crystal	symmetry	case	theory	remark	result
amorphous indium gallium zinc oxide with an atomic ratio of In:Ga:Zn = 3:1:1	-	O atom (bonded to 3 In at 1.99 to 2.13 Å), quenched structure 6, no defects	LAK on r2SCAN geometries	such values missed their lab check; a learned potential made the glass; the sign means little, as η is near 1	¹⁷O QCC (C_Q) 4.17 MHz
titanium substituting for Al at the Σ11 (113)[1-10] symmetric tilt grain boundary in L1₂ Al3Sc	-	areal solute density 1.81 atoms/nm²	r2SCAN + Landauer transport	this method missed its lab check on pure metals' clean boundaries; the functionals differ widely on the added resistance; what a magnetic solute adds depends strongly on the functional; the functionals differ on the solute's moment; may not be converged	AR_↑ 3.16 fΩ m²; spin-down specific resistance 2.91 fΩ m²
HfS2 (P-3m1) with Ta on 11.1% of the Hf sites (1.7×10²¹ cm⁻³)	-	bulk layered crystal, periodic array of neutral dopants, at the undoped r2SCAN+rVV10 lattice, no spin-orbit coupling	HSE06 on r2SCAN+rVV10 geometries	not checked against measurements; its carriers are neither clearly free nor bound	calculated average energy above Ev of the dopant-induced gap band in the majority-spin channel 1.46 eV; calculated energy of the in-gap impurity band bottom in the majority-spin channel with respect to the valence band edge 1.40 eV; calculated upper edge of the majority-spin impurity band in the gap, measured from the valence band maximum 1.61 eV; fractional occupation of the majority-spin impurity band in the band gap 78 %; fraction of the majority-spin in-gap impurity band localized on Ta 43 %; proportion of the impurity-induced majority-spin gap states on the tantalum atom's nearest neighbours 15 %
bare Cu(111)	-	ordered monolayer of the phosphonic acid C10H6F17O3P (R-PO(OH)2 → RPO3H* + ½ H2, R = 1H,1H,2H,2H-perfluorodecyl)	BEEF-vdW on rev-vdW-DF2 geometries	not checked against measurements; a small difference, which magnifies errors	ΔE per added molecule (2.60 → 3.04 molecules/nm², ΔE < 0 favorable) -3.1 eV
ferroelectric orthorhombic hafnium oxide	-	interstitial phosphorus atom	G0W0@r2SCAN + r2SCAN relaxation energies	a lower state may be missing; the guest may have taken a host atom's site; the host's gap may be too narrow; not converged with the cell's size; not checked against measurements	(-1/-3) defect level above the top of the valence band 4.30 eV
amorphous indium gallium zinc oxide with an atomic ratio of In:Ga:Zn = 1:4:1	-	H atom (of a hydroxyl; nearest O at 0.989 and 1.63 Å; its O has Ga at 1.85 Å (which has 5 O), Zn at 1.94 Å (4 O)) at an O vacancy holding two H (charge +2; as one H on metal and a hydroxyl; the missing O was bonded to 3 Ga and 1 Zn; nearest metals Ga at 1.8 Å, Ga at 2.0 Å, Ga at 2.4 Å, Zn at 2.7 Å and Ga at 3.5 Å)	DFT (r2SCAN)	such values missed their lab check, which had only other elements; a learned potential made the glass	C_Q(²H) 0.211 MHz; quadrupolar asymmetry parameter ηQ 0.09
solid Fe(C12H13)(C5H5) (C12H13 has SMILES C1=CC(CCc2ccc[cH-]2)=CC1)	-	crystalline molecular solid, P21/c, 4 formula units per primitive unit cell, crystallographic disorder removed in the model	rev-vdW-DF2	-	ρ 1.456 g/cm³; unique-axis length 7.419 Å
As vacancy near the Al2O3/GaAs(001) interface with As termination	-	3.6 Å into the GaAs from interface 1, the upper As-terminated (001) face of GaAs against Al2O3, at a site bonded to 4 Ga, Fermi level at the VBM of GaAs, against grey As	hybrid DFT (HSE06)	one site in one model; includes a wider rearrangement of the stack; the defect moves or rebonds away from this site; not checked against measurements	E_form(q = +1) 2.44 eV
fluorinated α-Al2O3(0001), θ(F) = 15.3 nm⁻²	-	ligand transfer F* + SiBr4 → Br* + SiFBr3, which hands Br to a top Al atom (originally bonded to 3 O and 3 F), 1.37 nm² supercell	r2SCAN+rVV10	-	interatomic Br-Al distance in the activated complex (bond made by the reaction) 2.34 Å; interatomic Si-F distance in the activated complex (bond made by the reaction) 1.81 Å; r(Si-Br) at the TS, bond broken 2.65 Å; r(F-Al) at the TS, bond broken 1.83 Å; lower-bound estimate of the imaginary harmonic frequency at the transition state 43 cm⁻¹
x = 1.5 composition of a-SiOₓ modeled by Si44O66	-	reaction Si-Si + H2 → Si-H + H-Si of one molecule with one Si-Si bond, attack at Si bearing 2 O and 2 Si, leaving Si bearing 2 O and 2 Si at 97°, 115° and 117° to the reacting bond, one 2.36 Å bond chosen for low transition-state energy	r2SCAN+rVV10	this method missed its lab check on reaction energies; the glass is a bond-switching model	reaction energy relative to the gas-phase molecule and the pristine glass (negative = exothermic) 0.55 eV
osmium monosilicide (OsSi)	Pm-3m	free-standing 2.91 nm thick (110) film, 14-layer slab	PBEsol on rescaled r2SCAN geometries	-	DOS at EF 0.281 states/(eV atom)
outdiffusion of oxygen at the ZrSi2(021) surface with Si termination	-	lattice axes ordered c < a < b, the least strongly bound of 9.8 O/nm² adsorbed atoms (6 per cell), the others staying on the surface, from its preferred site 2.58 to 5.16 Å below the surface up to its preferred site in the top 2.58 Å	BEEF-vdW on rescaled rev-vdW-DF2 geometries	not checked against measurements	overall activation barrier Ea (not ZPE-corrected) 1.05 eV